DFT results

We ran RS-DDH on a bismuth atom occupying a selenium lattice site (Bi$_{\mathrm{Se}}$) in Cs1 P1 S1 Se2 (space group Immm, #71) (1 of 16 replaced) and found that its computed maximum bandgap in the neighbourhood of the Fermi energy is 1.733 eV, its computed highest occupied to lowest unoccupied eigenvalue gap is 1.733 eV, its M$_{tot}$ per cell is 1 μB and its largest single-site spin moment (m$_{max}$) is 0.289 μB.
When the (001) surface of Ti3Cu2Al4 (space group C2/m) (13.5 Å film) is calculated with HISS, the vacuum work function is 4.24 eV.
When a silicon atom occupying an aluminum lattice site (Si$_{\mathrm{Al}}$) in Al4 Ni1 Zn1 (space group Fddd, #70) (1 of 16 replaced) is calculated with PBEsol, the substitution energy is 0.06 eV.
When the (0001) surface of Co4Ni3 (space group P63/m) (4.0 Å film) is calculated with PBEsol, the electronic density of states near the Fermi level (within about 0.2 eV) is 1.139 states/eV per atom, the spin polarization around the Fermi energy is -75.35 % and the largest single-site spin moment (m$_{max}$) is 1.825 μB.